Formula, Case, Theory, Remark, Quadrupole coupling C_Q of ²H [MHz], Field-gradient asymmetry η
reduced-density amorphous InGaZnO4 (ρ = 4.75 g cm⁻³), "H atom (of a hydroxyl; nearest O at 0.996 and 1.74 Å; its O has Zn at 2.12 Å (which has 4 O), Zn at 2.13 Å (4 O), In at 2.21 Å (6 O)) at interstitial H (charge +1; as a hydroxyl; nearest metals Zn at 2.5 Å, In at 2.6 Å, Zn at 2.6 Å, In at 2.8 Å and In at 3.0 Å)", DFT-r2SCAN, "such values missed their lab check, which had only other elements; a learned potential made the glass", 0.204, 0.06